Calculations on Al3BP3As (Pmm2) (under biaxial strain of -0.5% in the (001) plane) with r2SCAN yield a longest B bond length in the first coordination shell of 2.143 Å and a lattice strain Δd/d0 of the (001) planes of 0.392 %.
Calculations on B5N3PAs (Imm2) (external pressure of 2 GPa) with r2SCAN yield a longest B bond length in the first coordination shell of 1.931 Å and a ΔV/V0 of -0.775 %.
Calculations on AlB2N3 (Cm) (at 10 GPa) with r2SCAN+rVV10 yield a longest B bond length in the first coordination shell of 1.471 Å and a ΔV/V0 of -4.933 %.
With r2SCAN, we obtain for β-MoB (under biaxial strain of -0.8% in the (001) plane) a longest B bond length in the first coordination shell of 1.851 Å and a lattice strain Δd/d0 of the (001) planes of 0.580 %.